Computed values

- KAuO₂ (potassium aurate(III)) (space group Pmmm, no. 47), at 300 K: r²SCAN median speed (heat carriers along the worst direction) 1.3 km/s, median lifetime (heat carriers along the worst direction) 4.6 ps
- ZnMoN₂ (space group P6₃/mmc, no. 194), at 300 K: r²SCAN median speed (heat carriers along the worst direction) 3.4 km/s, median lifetime (heat carriers along the worst direction) 6.4 ps
- RbCr₅Se₈ (space group C2/m, no. 12), at 300 K: r²SCAN median speed (heat carriers along the worst direction) 1.3 km/s, median lifetime (heat carriers along the worst direction) 16 ps
- 2H-MoSe2 (space group P63/mmc), at 600 K: r2SCAN+rVV10 median speed (heat carriers along the best direction) 2.6 km/s, median lifetime (heat carriers along the best direction) 14 ps
- Mo₂Se₃S (space group P3m1, no. 156), at 300 K: r2SCAN+rVV10 median speed (heat carriers along the worst direction) 1.5 km/s, median lifetime (heat carriers along the worst direction) 88 ps
- protoenstatite (magnesium metasilicate), at 300 K: r²SCAN median speed (heat carriers along the best direction) 3.7 km/s, median lifetime (heat carriers along the best direction) 2.3 ps
- CaAl2Te4 (space group P4/nbm), at 300 K: r2SCAN+rVV10 median speed (heat carriers along the worst direction) 1.4 km/s, median lifetime (heat carriers along the worst direction) 10 ps
- Ba₂OBr₂ (space group Ibam, no. 72), at 300 K: r2SCAN+rVV10 median speed (heat carriers along the best direction) 1.4 km/s, median lifetime (heat carriers along the best direction) 4.1 ps